A Zn atom (bonded to 4 O; 3.36 Å from the defect) at an O vacancy holding one H (charge -1; as H on metal; the missing O was bonded to 1 Ga and 2 Zn; nearest metals Ga at 1.6 Å, Zn at 2.4 Å, Zn at 2.8 Å, Zn at 3.3 Å and Ga at 3.3 Å) in low-density a-InGaZnO4 model with ρ = 5.53 g·cm⁻³ was studied in HSE06 on r2SCAN geometries (remark: such values missed their lab check; a learned potential made the glass; metals trap two of the electrons, and in HSE06 such forms are almost never as stable as charge +1), where its C_Q (e²qQ/h) of ⁶⁷Zn equals -28.5 MHz.

A Zn atom (bonded to 4 O; 3.99 Å from the defect) at an O vacancy holding one H (charge +1; as H on metal; the missing O was bonded to 4 In; nearest metals In at 1.9 Å, In at 2.3 Å, In at 2.3 Å, In at 2.4 Å and In at 3.8 Å) in In-Ga-Zn oxide (amorphous, 5:1:6 metal atomic ratio) was studied in LAK on r2SCAN geometries (remark: such values missed their lab check; a learned potential made the glass), where its C_Q (e²qQ/h) of ⁶⁷Zn equals -14.7 MHz.

A Zn atom (bonded to 3 O at 1.84 to 1.90 Å) in Ga-Zn-O in the amorphous phase (Ga:Zn at. ratio 2:1) (defect-free, quenched sample 2) was studied in HSE06 on r2SCAN geometries (remark: such values missed their lab check; a learned potential made the glass), where its C_Q (e²qQ/h) of ⁶⁷Zn equals 61.8 MHz.

A Zn atom (bonded to 4 O; 3.69 Å from the defect) at an O vacancy holding one H (charge +1; as H on metal; the missing O was bonded to 2 In, 1 Ga and 1 Zn; nearest metals In at 2.1 Å, In at 2.3 Å, Ga at 2.3 Å, Zn at 3.0 Å and Zn at 3.4 Å) in In-Ga-Zn oxide (amorphous, 2:1:3 metal atomic ratio) was studied in HSE06 on r2SCAN geometries (remark: such values missed their lab check; a learned potential made the glass; the sign means little, as η is near 1), where its C_Q (e²qQ/h) of ⁶⁷Zn equals 13.1 MHz.